1. 4H-SiC (No. 186), Be-for-C substitution, 4H, C k site, +4 charge state, off-center Be, resembling a vacancy–interstitial pair, free-carrier scattering neglected, defect concentration 1×10²⁰ cm⁻³: HSE06 (partly with r2SCAN force constants) + T-matrix and Boltzmann transport (remark: the same calculation in r2SCAN missed its lab check on dopants that give free carriers; the defect's scattering is probably a little low; from a small supercell, whose images affect the defect strongly) lattice thermal conductivity at 300 K (perpendicular to c) 206 W/(m K), lattice thermal conductivity at 300 K (along c) 183 W/(m K)